Calculated properties

| Crystal | Space group | Functional | Electron effective mass m* [m_e] |
|---|---|---|---|
| Ca6S5Se | P-62m | mBJ | 0.61 |